According to r2SCAN, the (001) facet of PuSn$_{2}$ [I4$_{1}$/amd, no. 141] (outermost layer Sn, subsurface Pu) has a moment within spheres of topmost atoms (Pu) of 5.24 μB.

According to r2SCAN, the (100) surface of Sc3Fe2Si3 [Cmcm] (ending in Sc3Fe2Si3 over Sc3Fe2Si3) has a moment within spheres of topmost atoms (Fe) of 2.49 μB.

According to r2SCAN, the (11$\bar{1}$) facet of SRO [P2$_{1}$/m, no. 11] (outermost layer O, subsurface O and Ru) has a moment within spheres of topmost atoms (O) of 0.34 μB and a moment within spheres of topmost atoms (Ru) of 0.08 μB.

According to r2SCAN+U, the (001) facet of Ba$_{2}$VO$_{4}$ [I4/mmm, no. 139] (outermost layer BaO, subsurface VO$_{2}$) has a moment within spheres of topmost atoms (V) of 0.77 μB.